1. scheelite-type strontium molybdate(VI), neutral oxygen self-interstitial (O_i), 24-atom simulation cell: PBE0@PBE calculated largest Eg near the Fermi energy 5.841 eV, calculated occupied-unoccupied gap 5.841 eV
2. (11-20)-oriented iron monoantimonide surface (space group P63/mmc), 4.0 Å thick: PBE ⟨dNN⟩ 2.540 Å, z_max − z_min of the slab's atomic positions 2.856 Å, minimum interatomic distance 2.504 Å
3. paraelectric antimony sulphoiodide, silicon replacing antimony (Si_Sb), 1-in-8 replacement: r2SCAN+rVV10 (remark: doubtful: it includes the strain energy of another functional's geometry) substitution energy E_sub 0.66 eV
4. CaCN2 (space group R-3m), neutral Cu interstitial, 52-atom cell, from the pure elements: LDA E_f 3.43 eV